DFT results

a layer of atomic F on the Co/Si-terminated CoSi2(110) surface, 4.9 F atoms/nm²
functional: rev-vdW-DF2
remark: this method missed its lab check on pure metals
mean adsorption energy per F atom (F taken from gaseous HF minus ½ H2, negative if exothermic): -1.07 eV

a layer of atomic F on the Ru(0001) surface, 5.2 F atoms/nm²
functional: BEEF-vdW on rescaled rev-vdW-DF2 geometries
remark: the same calculation in rev-vdW-DF2 missed its lab check on pure metals
mean adsorption energy per F atom (F taken from gaseous HF minus ½ H2, negative if exothermic): -0.39 eV